First-principles data

| crystal | space group | case | theory | remark | result |
|---|---|---|---|---|---|
| Bi2(SeO3)2(SeO4) | C2/c, no. 15 | - | r2SCAN meta-GGA | - | electronic dielectric permittivity εel (r2SCAN meta-GGA) 4.14 |
| FePt4(231) | I4/m, no. 87 | - | r2SCAN meta-GGA | - | work function φ 5.15 eV |
| Hf3ZrO(001) | Cm, no. 8 | - | BEEF-vdW, on RPBE's structures | - | energy of adsorption Ead of hydrogen at the BEEF-vdW level -1.15 eV |
| Hf3TiO8 | I-42m | - | r2SCAN meta-GGA | - | electronic dielectric permittivity εel (r2SCAN meta-GGA) 5.00 |
| ordered In1.5Al0.5O3 | R-3, no. 148 | potassium in an interstitial position (K_i) | a hydrogen-like model (on r²SCAN's band mass) | a hydrogen-like estimate | donor level below the CBM 0.03 eV; deepest defect energy level (above the VBM or below the CBM, whichever is closer) 0.03 eV |
| orthorhombic yttrium tungstate | Pbcn, no. 60 | - | HSE06 hybrid DFT | - | net magnetization 0.00 μB/atom |
| Ca3AlO(110) | Pm-3m, no. 221 | - | r2SCAN meta-GGA | - | surface energy 0.87 J m⁻² |
| Mg2VO3 | Immm, no. 71 | - | r²SCAN+U | - | net magnetization 0.00 μB/atom |
| LaMn3Cr4O12 | Im-3, no. 204 | - | r²SCAN+U | - | E_f -2.48 eV per atom |
| Ca3HgCo16O32 | P1, no. 1 | - | r²SCAN+U | the magnetic order is undecided | net magnetization 0.00 μB/atom |
| Zr6ON5 | C2/m, no. 12 | - | r²SCANh | - | calculated band gap 0.00 eV |
| ThIrGa | P-62m, no. 189 | - | DFT (PBEsol) | - | net magnetization 0.00 μB/atom |
| MoTe16Se7O56 | Cm, no. 8 | - | HSE06+D3 | - | E_f -0.89 eV per atom |
| (NSeS)(NS2)7(AsF6)8 | Cm, no. 8 | - | HSE06 hybrid DFT | - | calculated band gap 2.93 eV |
| La2PSe(10-14) | R-3m, no. 166 | - | RPBE | - | ΔE_ads of undissociated N2 at the RPBE level -0.13 eV |
| Ba3(BO3)As | P63/mmc, no. 194 | neutral barium vacancy (V_Ba), Ba-rich | r²SCAN+rVV10 | - | defect formation energy 4.53 eV |